{"formula": "SiH₂Cl₂ adsorbed on the N(CH₃)₂-precovered Si-terminated TaSi₂(101̄2) surface (3.9 N(CH₃)₂/nm²)", "case": "surface cell area 1.53 nm²", "xc": "r2SCAN+rVV10//rev-vdW-DF2", "remark": "a rough estimate, and no saddle", "energy for the molecule to squeeze through the adlayer, with the gas-phase molecule as zero [eV]": 0.37}